With Stillinger-Weber (force field), we obtain for the cadmium mercury zinc telluride CdHgZn3Te5 [R3m] a lowest ω_opt(Γ) (< 0 if imaginary) of 27.09 1/cm.

Calculations on the (1 0 0) facet of BaNa2Se4Si [I-42m] (7.4 Å slab) with DFT-PBEsol yield a computed min. direct gap of 2.347 eV.

With HISS+SOC, we obtain for the (0 1 0) facet of calcium cadmium antimonide Ca2CdSb2 [Pnma] (6.9 Å slab) a computed min. direct gap of 0.763 eV.

With DFT (r2SCAN), we obtain for a substitutional Be impurity at the Cr site in AlB2-type B2Cr [P6/mmm] (1 out of 8) a density of states N(E) averaged over approximately EF ± 0.4 eV of 0.348 states/eV per atom, a spin polarisation of the electronic states near the Fermi level of 45.15 %, a net μ_spin per cell of 12.39 μB and a maximum spin magnetic moment on a single atom of 1.978 μB.

With HISS, we obtain for the strontium copper nickel fluoride SrCuNiF6 [C2] a maximum spin magnetic moment on a single atom of 1.810 μB.

Calculations on the (11-20) facet of ordered Ba0.75Sr0.25 [P-6m2] (6.4 Å slab) with HSEsol yield a density of states N(E) averaged over approximately EF ± 0.2 eV of 1.461 states/eV per atom.

With DFT-PBEsol, we obtain for the Sr-Ca-Zn-Ga compound SrCa2Zn8Ga [R-3m] an atomic volume of 18 Å³/atom.

With DFT-PBEsol, we obtain for a substitutional Mg impurity at the K site in cubic KO3Ta (1 out of 8) (remark: doubtful: the cell's symmetry or starting geometry may have kept it from a lower structure) an energy of substitution of 1.3 eV.

Calculations on Sc4CSn2 [I4/mmm] with PET-MAD-S 1.6 (machine-learned potential) yield a Voigt–Reuss–Hill shear modulus of 36.76 GPa, an isotropic Young's modulus in the Voigt–Reuss–Hill (VRH) scheme of 95.26 GPa, a second-order elastic constant C11 of 166.1 GPa, a second-order elastic constant C12 of 30.65 GPa, a second-order elastic constant C13 of 34.59 GPa and a second-order elastic constant C33 of 167.3 GPa.

With DFT-PBEsol, we obtain for a substitutional Zn impurity at the Ga site (site 1 of 3) in Ca-Ga compound Ca3Ga5 [P21/m] (1 out of 20) a density of states N(E) averaged over approximately EF ± 0.4 eV of 0.342 states/eV per atom.

With hybrid DFT (HSE06), we obtain for a substitutional P impurity at the Se site (next to 1 Pt and 2 Sn) in tin platinum selenide Sn2PtSe6 [C2/m] (1 out of 18) a computed widest band gap in the vicinity of the Fermi level of 0.476 eV and a computed occupied-unoccupied gap of 0.000 eV.

With vdW-DF2, we obtain for the (110) surface of Zr3GeO [Cmcm] (6.7 Å film) a computed band gap Eg of 0.0 eV.

With PBEsol+DMFT, we obtain for the (1 1 1) facet of La-Ni-Ga compound La2NiGa6 [Fm-3m] (5.1 Å slab) a largest lasting magnetic moment of any d shell in the paramagnetic regime of 0.104 μB, an instantaneous d-shell moment (maximum over sites) of 0.985 μB and a mass enhancement factor of 1.082.

With PET-MAD-S 1.6 (machine-learned potential), we obtain for a substitutional Sb impurity at the Si site in CCr2Si2Y2 [C2/m] (1 out of 8) an energy of substitution of 0.5 eV.

Calculations on Ga2S5 [I4/m] with PET-MAD-S 1.6 (machine-learned potential) yield a second-order elastic constant C44 of 22.98 GPa, a highest Γ-point phonon frequency of the simulation cell of 411.4 1/cm, a VRH Poisson's ratio of 0.145, a longitudinal sound velocity vl (polycrystalline) of 4.535 km s⁻¹, a transverse elastic wave velocity in the polycrystal of 2.923 km s⁻¹ and a ΘD (elastic) of 345.7 K.

With DFT (r2SCAN), we obtain for the (1 1 0) facet of lanthanum antimonide LaSb [P4/mmm] (11.7 Å slab) (remark: doubtful) a density of states N(E) averaged over approximately EF ± 0.2 eV of 0.410 states/eV per atom.

Calculations on Sb substituting for Pb in PbCd3SSe3 [Pmm2] (1 in 4) with r2SCAN+rVV10 yield a net μ_spin per cell of 1 μB and a maximum spin magnetic moment on a single atom of 0.312 μB.

With DFT (r2SCAN), we obtain for InSb2Sc5Te4 [P1] a mass per unit volume of 5.611 g/cm^3, an avg. NN distance rNN of 2.942 Å, an a-axis length of 7.340 Å, a lattice parameter b of 7.344 Å, a c lattice constant of 7.350 Å and a Sc–neighbour distance averaged over the 6 closest atoms of 2.982 Å.

With PBEsol+DMFT, we obtain for a (110)-cut slab of chromium titanium telluride CrTi2Te4 (~7 Å thick, indexed on the ordered crystal's axes) a computed band gap Eg of 0.0 eV.

With N12-SX, we obtain for the (0 1 0) facet of ordered Sc2S2.5Se0.5 [C2/m] (7.4 Å slab) (remark: doubtful: it includes the strain energy of another functional's geometry) a surface energy γ of 0.7 J m⁻².

With MS-B86bl, we obtain for the (110) surface of Ru2AlSi [P4/mmm] (4.1 Å film) a computed band gap Eg of 0.0 eV.

Calculations on neutral Ti on the Ta site (site 1 of 2) in Ti-Ta-Ru-Co compound Ti3Ta2Ru4Co [P4mm] (40-atom supercell, referenced to the pure elements) with r2SCAN+SOC yield a defect formation enthalpy ΔHf of -1.0 eV.

With DFT (r2SCAN), we obtain for Ge3LaPt6Si [P-6m2] an a-axis length of 7.242 Å and a c lattice constant of 4.033 Å.

With HSE06+D3(BJ), we obtain for a substitutional Bi impurity at the Te site (next to 1 Ti and 2 Zr) in ordered Zr0.5Ti0.5Te2 [P2/m] (1 out of 16) a density of states N(E) averaged over approximately EF ± 0.4 eV of 0.264 states/eV per atom.